wurtzite GaN with 8.33% La on the cation sublattice, (0001) film at -3% biaxial strain, one quasi-random Ga44La4N48 cell, single domain by r²SCAN+rVV10 → clamped-ion piezoelectric constant e33 -1.05 C/m2, ionic contribution to the piezoelectric coefficient e33 1.57 C/m2, clamped-ion elastic stiffness constant c33 455 GPa
cristobalite-like GeSe2 (space group I-42d), Zn-for-Ge substitution by HSE06 hybrid DFT (remark: the host's gap may be too narrow) → (0/2−) CTL above the VBM 1.12 eV, (0/2−) CTL below the CBM 1.35 eV
the gas-phase dissociation PdCp(OH)⁻ → Pd(OH) + Cp⁻ by ωB97M-V//ωB97X-D3(BJ) (remark: not checked against measurements) → D(0 K) 2.17 eV
cubic CsHgCl3 (space group Pm-3m), r2SCAN structure by r2SCAN meta-GGA (remark: without dispersion, so weakly bound layers or chains may lie too far apart; its Fermi surface is small, so slight doping could change this greatly; it has a gap, or nearly one, in some functional, so may be no metal) → areal ballistic conductance for transport normal to the (001) plane 0.00894 ×10¹⁵ S/m², areal ballistic conductance for transport normal to the (110) plane 0.00976 ×10¹⁵ S/m², areal ballistic conductance for transport normal to the (111) plane 0.00984 ×10¹⁵ S/m²
Rh(C2H4)2Cp adsorbed on Si-terminated MnP-type RhSi(011) (axes b < a < c) by rev-vdW-DF2 → d(Rh_ads–Si_surf), shortest 3.00 angstrom, maximum Rh–C bond distance in the adsorbate 2.29 angstrom, longest carbon-carbon bond length in the adsorbate 1.44 angstrom
a shorted capacitor of polar (Pca21) Hf0.5Zr0.5O2 (111) between Ru(0001) electrodes, 6 cation planes thick, ordered alloy, hcp Ru strained to fit the film, abrupt single-domain model, polarization counted from cubic fluorite, with 1/2 H added for each outermost cation at its top interface, at the top electrode by r²SCAN+rVV10 (remark: this method missed its lab check; includes any change in the interface's bonding) → change in electron Schottky barrier height on polarization reversal (P away from minus toward the electrode) -0.04 eV, change in electron barrier height on polarisation reversal (away from the electrode minus towards it, rescaled to a thick film) -0.03 eV, effective screening length of the electrodes -0.005 angstrom
m-ZrO2 (100) slab in vacuum (P21/c, 6 cation layers), with 2 × (O replaced by 2 F) on each face per 28 Å² cell by r²SCAN+rVV10 (remark: not checked against measurements) → γ_surf (mean of both faces, relative to the crystal and free HF and H2O at 0 K) -0.89 J m⁻², excess energy over the bulk monoclinic (P21/c) polymorph and free HF and H2O molecules at 0 K -257.0 meV per cation, E(products) − E(reactants) per O replaced by 2 F when the clean slab reacts with HF and liberates H2O -2.457 eV, size of the vacuum-level shift from one face to the other 0.00 eV, ΔIP vs. bare film (bulk VBM reference, mean of both surfaces) -0.03 eV
aqueous-phase hydrolysis by H2O of the Si–O bond of the SiO_xN_y model cluster Si(NH2)2(OH)-OSiH3, 3 further explicit waters, in pure water, associative path by LC-ωPBE-D3(BJ)/SMD//B3LYP-D4 (remark: this method missed its lab check) → G(reactant complex) − G(separated reactants) at 25 °C 13.5 kJ/mol, Gibbs activation energy ΔG‡ of TS1 measured from the separate reactants (2 H transfers with formation of the Si-O bond, 25 °C) 55.5 kJ/mol, Gibbs free energy of the first intermediate (adduct) relative to the separated reactants at 25 °C -12.5 kJ/mol, ΔG‡(TS2, H transfer) measured from the separated reactants at 25 °C 8.8 kJ/mol, ΔG of the second intermediate vs. separated reactants (adduct, 25 °C) 1.2 kJ/mol, TS3 free energy relative to the reactants at infinite separation (Si-O bond-forming step with H transfer, T = 25 °C) 47.8 kJ/mol